First-principles data

transition-state theory on r²SCAN+rVV10 run on amorphous SiO2 with 4.1 OH per nm², reaction O-[C3H9Si]* + MoCl5 → O-MoCl4* + [C3H9Si]Cl at a full inhibitor layer of (dimethylamino)trimethylsilane (bound by SiMe3(NMe2) + H* → SiC3H9* + C2H7N; 2.8 per nm²), less one molecule per cell,, 1.45 nm² cell, gas at 10 Pa (remark: not checked against measurements; an unconfirmed saddle; one patch of a glass that a learned potential made; the slab has a lower form; with estimated vibrations) finished: log10 of the prefactor of the reaction from the adsorbed state in s⁻¹ (400 °C) = 12.1, log10 of the rate constant of the reaction from the adsorbed state in s⁻¹ (400 °C) = -1.2